With r2SCAN meta-GGA, we obtain for a (100)-oriented HgGaAlSiAs4 surface (I-4, No. 82) a VBM depth below vacuum of 5.22 eV. With HSE06 hybrid DFT, we obtain for LiZnGaGeP2S2 (P-421m) a calculated minimum vertical gap between the valence and conduction bands of 2.68 eV, a density ρ of 3.51 g/cc and a formation energy with respect to competing phases of 29 meV atom⁻¹. With r2SCAN meta-GGA, we obtain for the (111) surface of Sn2Ge3SiO12 (Cmm2) a surface formation energy of 0.88 J/m². Calculations on Bi4CuRh4SnIr3Te3Se8 (R3, No. 146) (temperature: 600, bands: hse06, carriers: electrons, doping: 19) with strained cells' stresses (r2SCAN+rVV10) yield a P-wave modulus (AMSET input) of 202 GPa. Calculations on Sc3MgAl12 (Im-3m) (spin-orbit: if heavy) with phonons alone in r2SCAN, at 300 K yield an electron-phonon resistivity ρe-ph at T = 300 K of 15.52 μΩ-cm and an electron MFP at 300 K (r²SCAN, incl. SOC correction if any) of 11.8 nm. Calculations on BeGe4O9 (P21/m, No. 11) with r2SCAN meta-GGA yield a density ρ of 5.71 g/cc, a formation energy with respect to competing phases of 26 meV atom⁻¹ and an energy of cohesion of 5.17 eV/atom. With strained cells' levels (r2SCAN, without spin-orbit coupling), we obtain for NaInSb3As (Pnma, No. 62) (temperature: 300, bands: hse06, carriers: electrons, doping: 19) an electron deformation potential of 3.1 eV. With r2SCAN+rVV10, we obtain for Cd3Si6As8 (P4332, No. 212) an atomic volume of 23.6 Å^3/atom.